Computed values

compound & space group & system & method & remark & result \\
\hline
Ba$_{2}$LaTaO$_{6}$ & C2/m, No. 12 & at a pressure of 10 GPa & r²SCAN & - & lowest optical phonon at the zone centre (negative if imaginary) 75.12 cm⁻¹ \\
HfZrGeP & R3m, No. 160 & - & PBEsol & - & lowest optical phonon at the zone centre (negative if imaginary) 131.8 cm⁻¹; resistivity from phonons at 300 K (in the basal plane) 67.89 μΩ cm; resistivity from phonons at 300 K (along c) 43.92 μΩ cm; electron-phonon coupling constant λ 0.723; electrons' mean free path at 300 K 2.343 nm \\
Na2Ga2Se3Te & C2 & on the lattice of Ag2Ga2Se3Te & PBEsol & doubtful: this method may have relaxed the cell to another structure than the given one & lowest optical phonon at the zone centre (negative if imaginary) 23.23 cm⁻¹ \\
Mg$_{2}$HgZn$_{5}$Se$_{8}$ & P3m1, No. 156 & +3% uniaxial strain parallel to [11$\bar{2}$0] & SevenNet-0 (machine-learned potential) & - & lowest optical phonon at the zone centre (negative if imaginary) 15.83 cm⁻¹ \\
phosphorus trichloride & P6$_{3}$, No. 173 & at a pressure of 1.5 GPa & LDA & - & lowest optical phonon at the zone centre (negative if imaginary) 75.09 cm⁻¹ \\
In$_{2}$Ga$_{4}$AlP$_{7}$ & Imm2, No. 44 & -1% uniaxial strain parallel to [100] & PBEsol & - & lowest optical phonon at the zone centre (negative if imaginary) 49.90 cm⁻¹ \\
ScZrSi$_{2}$As$_{2}$ & P4mm, No. 99 & - & r²SCAN & - & lowest optical phonon at the zone centre (negative if imaginary) 75.94 cm⁻¹ \\
Ba$_{4}$CaSe$_{5}$ & I4/mmm, No. 139 & with the lattice vectors of Ba$_{4}$CaTe$_{5}$ & PBEsol & - & lowest optical phonon at the zone centre (negative if imaginary) -70.76 cm⁻¹; mean electronic relative permittivity 5.167; long-wavelength refractive index (mean over directions) 2.273; birefringence (extraordinary less ordinary index) -0.003 \\